compound; system; functional; remark; result
an O vacancy near the interface of amorphous SiO2 on amorphous InGaZnO4 (model 2); 6.6 Å into the amorphous InGaZnO4 from interface 1; TASK; "one site in one model; a metastable level in HSE06; the same calculation in HSE06 missed its lab check"; (+1/0) charge transition level above the VBM of amorphous InGaZnO₄ 1.19 eV
Cu on Ga's site with added H near the interface of amorphous Al2O3 on amorphous InGaZnO4; 1.9 Å into the amorphous InGaZnO4 from interface 1; HISS; "one site in one model; includes a wider rearrangement of the stack; its depth differs with its charge; the same calculation in HSE06 missed its lab check"; (+3/0) charge transition level above the VBM of amorphous InGaZnO₄ 1.41 eV